Calculated properties

r2SCAN+rVV10 gives the band of the antisymmetric Al-O stretch of OH bonded to two Al (mixed with the bend of OH bonded to two Al; one mode per cell) at the reacting site before the step O-H* + (O)2HfCl2* → (O)3HfCl* + HCl (earlier: HfCl4 binds at O-H and loses Cl as HCl, then the grafted group loses Cl as HCl to another O-H) on hydroxylated α-Al₂O₃(0001) (15.3 bridging OH/nm²) (lateral cell size 1.4 nm²) (remark: such values missed their lab check in r2SCAN+rVV10; less sure, as it couples to atoms that were held) a harmonic wavenumber of 617 cm-1.
r2SCAN+rVV10 predicts that the reaction H2 → H* + H* (dissociative adsorption) on bare cubic TaN(100), distorted (1.54 nm² slab cell) (remark: its electronic state is in doubt; other bonds change too; the ideal slab's distortion is peculiar to this cell) has a ΔZPE‡ (transition state minus adsorbed state) of -0.07 eV, a difference in zero-point energy between the transition state and the separated reactants of 0.05 eV, a change in zero-point energy on adsorption, before reaction of 0.12 eV and a ZPE correction to the reaction energy, separated reactants → product of 0.13 eV.